First-principles data

Task: estimate the PBEsol result for Cr₂ZrS₄ (C2/m) (spins alternating (100) planes).
Answer: electronic density of states near the Fermi level (within about 0.4 eV) 0.545 states/eV per atom, max. atomic spin moment ms 2.647 μB and E − E(FM start) 27.93 meV per Cr atom

Task: estimate the HSE06 result for Zr4Si2CN (P-3m1) (remark: without LO-TO splitting).
Answer: ω_max(Γ) 581 1/cm

Q: What does MGGAC give for CaSnC₂O₆ (R3̄) (-1.5% biaxial strain in the (0001) plane)?
A: The theoretical min. direct gap is 3.817 eV.

Q: What does PBEsol+DMFT give for HfVSe₃Te (P3m1)?
A: The largest long-lived d-shell local moment in the paramagnetic state is 1.234 μB, the largest instantaneous d-electron local moment is 2.148 μB and the quasiparticle mass enhancement factor m*/mb is 2.252.

Task: estimate the r2SCAN result for ordered V₃Te₀.₅Se₀.₅ (P3) (at 3 GPa).
Answer: volume 14 Å³/atom

Task: estimate the PBEsol result for CaLa2HfO6 (P-6m2).
Answer: volume 16 Å³/atom

Q: What does MS2 give for face-centered cubic Ir (+3% biaxial strain in the (110) plane)?
A: The electronic density of states near the Fermi level (within about 0.2 eV) is 0.960 states/eV per atom, the mean magnitude of the group velocity on the Fermi surface is 7.460 10⁵ m/s, the strain-induced change in total energy is 61.76 meV per atom and the mean in-plane normal stress in the tension-positive convention is 22.47 GPa.

Task: estimate the r2SCAN result for Cs₄AsI (P4/mmm) (P2/m order with 67% unlike pairs).
Answer: crystal density 3.495 g/cc and ⟨dNN⟩ 3.749 Å

Task: estimate the PBEsol result for Co₃Pt₂ (P3̄m1) (+1.5% biaxial strain in the (0001) plane) (remark: doubtful).
Answer: electronic density of states near the Fermi level (within about 0.2 eV) 1.042 states/eV per atom, max. atomic spin moment ms 1.877 μB and strain-induced change in total energy 8.980 meV per atom

Task: estimate the MACE-MPA-0 (machine-learned potential) result for Li₂Cu₂O₃ (I4₁/amd).
Answer: elastic tensor component C11 141.3 GPa, elastic tensor component C12 41.58 GPa, elastic tensor component C13 72.52 GPa, elastic tensor component C33 171.2 GPa and elastic tensor component C44 4.66 GPa

Task: estimate the HSE06+D3(BJ) result for C4H10F4GeS2 (P21/c) (at 3 GPa).
Answer: theoretical min. direct gap 6.076 eV

Q: What does HSE06 give for URh2Ga2 (Fmmm)?
A: The theoretical energy gap is 0.0 eV.

Q: What does PBEsol give for ordered In₀.₄Ga₀.₄Al₀.₂Sb (C222₁) (+1% biaxial strain in the (001) plane)?
A: The theoretical energy gap is 0.0 eV.

Q: What does PBEsol give for Mg₃LaPr₂Ag₃ (Amm2)?
A: The theoretical energy gap is 0.0 eV.

Task: estimate the r2SCAN result for SrCu3InO4 (Ama2).
Answer: formation energy -1.2 eV atom⁻¹

Task: estimate the optB86b-vdW result for Ru5Co7 (P3m1) (remark: doubtful: it includes the strain energy of another functional's geometry).
Answer: formation energy 0.1 eV atom⁻¹